| formula | space group | system | observed | method | result |
|---|---|---|---|---|---|
| V$_2$ReCo | #131 | - | - | r2SCAN meta-GGA | density 11.15 g/cm³; energy above competing phases 154 meV/atom; cohesive energy 5.55 eV/atom; states at Fermi level 0.79 per eV per atom |
| CsY$_3$ThCoNi$_2$C$_9$ | #31 | - | - | r2SCAN meta-GGA | density 5.91 g/cm³; energy above competing phases 72 meV/atom; cohesive energy 6.27 eV/atom; states at Fermi level 0.22 per eV per atom |
| MgPd$_{11}$P$_2$ | #123 | - | - | r2SCAN meta-GGA | density 9.93 g/cm³; energy above competing phases 12 meV/atom; cohesive energy 4.29 eV/atom; states at Fermi level 0.39 per eV per atom |
| Nb$_7$S$_8$ | #187 | - | - | r2SCAN meta-GGA | density 6.10 g/cm³; cohesive energy 5.71 eV/atom; states at Fermi level 0.525 per eV per atom |
| V$_3$Cr | #166 | - | - | r2SCAN meta-GGA | density 6.52 g/cm³; energy above competing phases 13 meV/atom; cohesive energy 4.36 eV/atom; states at Fermi level 0.81 per eV per atom |
| Ti$_4$Ta$_9$V$_5$Ge$_6$C$_{12}$ | #156 | - | - | r2SCAN meta-GGA | density 9.93 g/cm³; energy above competing phases 23 meV/atom; cohesive energy 7.01 eV/atom; states at Fermi level 0.46 per eV per atom |
| Nb5GaSn3 | P63/mcm | - | - | r2SCAN meta-GGA | density 8.81 g/cm³; energy above competing phases 16 meV/atom; cohesive energy 5.23 eV/atom; states at Fermi level 0.35 per eV per atom |
| Zr$_2$Ta$_2$SiB$_6$ | #187 | - | - | r2SCAN meta-GGA | density 8.74 g/cm³; cohesive energy 7.14 eV/atom; states at Fermi level 0.197 per eV per atom |
| Ti$_3$In | #139 | nonmagnetic calculation | - | r2SCAN meta-GGA | density 5.96 g/cm³; cohesive energy 4.29 eV/atom; states at Fermi level 0.73 per eV per atom |
| Bi13Sc26Na | I4/mmm, tetragonal | - | - | r2SCAN+rVV10 | density 6.68 g/cm³; cohesive energy 4.22 eV/atom; states at Fermi level 0.65 per eV per atom |
| Zr8Te | P-6m2 | - | - | r2SCAN meta-GGA | density 6.87 g/cm³; energy above competing phases 145 meV/atom; cohesive energy 5.42 eV/atom; states at Fermi level 0.65 per eV per atom |
| Ta$_3$AlC$_2$ MAX phase | - | - | density 12.2 g/cm³ (theoretical density from lattice parameters) | r2SCAN meta-GGA | density 12.45 g/cm³; energy above competing phases -15 meV/atom; cohesive energy 7.77 eV/atom; states at Fermi level 0.07 per eV per atom |